First-principles data

formula & space group & theory & formation energy from the elements [eV/atom] \\
\hline
PrGa$_{6}$ & P4/nbm & DFT-r2SCAN & -0.39 \\
NaTl$_{3}$Te$_{2}$ & C2/m & r2SCAN+rVV10 & -0.47 \\